{"formula": "C8H8OS2", "sg": "P-1, triclinic", "case": "(001) in-plane biaxial strain of +0.5%", "xc": "HISS", "computed smallest direct gap [eV]": 3.113, "hole mass (harmonic mean over directions) [m_e]": 3.980}
{"formula": "C7H5P", "sg": "Pc", "xc": "HSE06+D3", "computed band gap [eV]": 3.80}
{"formula": "MgCuSSe", "sg": "R3m, rhombohedral", "xc": "HSE", "remark": "doubtful: it includes the strain energy of another functional's geometry", "formation energy [eV per atom]": -0.68}
{"formula": "SrMoS4", "sg": "I41/amd", "xc": "GGA-PBEsol", "mean electron effective mass [electron masses]": 0.52}
{"formula": "YGaO3", "sg": "Pm-3m, cubic", "xc": "r²SCAN", "formation energy [eV per atom]": -2.78}
{"formula": "LiTaF6", "sg": "P42/mcm, tetragonal", "xc": "HSE", "computed smallest direct gap [eV]": 8.123, "hole mass (harmonic mean over directions) [m_e]": 3.728, "shear modulus (Hill average) [GPa]": 7.17, "Young's modulus (Hill average) [GPa]": 19.92, "elastic constant C11 [GPa]": 72.38, "elastic constant C12 [GPa]": 11.12}
{"formula": "BeZnSi2P4", "sg": "Ama2, orthorhombic", "xc": "GGA-PBEsol", "density of states within about 0.4 eV of the Fermi level [states/eV per atom]": 0.080, "energy relative to the I-4 order [meV/atom]": 65.66}
{"formula": "NiAg6Al", "sg": "P4/mmm, tetragonal", "xc": "HSE", "formation energy [eV per atom]": 0.09}